Simulation summary

LDA predicts that Al2SeS in R3m (at 1.5 GPa) has a volume of 21.4 Å³/atom.
PBEsol predicts that GaInSb2 in No. 156 (at 6 gigapascals) has a volume of 28.4 Å³/atom.
PBE gives N4Nb3Ta in No. 25 a lowest optical phonon at the zone centre (negative if imaginary) of 122.8 cm⁻¹.
PBE gives Cu4Zn4AsP3 in P-43m (-3% biaxial strain in the (001) plane) a calculated band gap of 0.00 eV.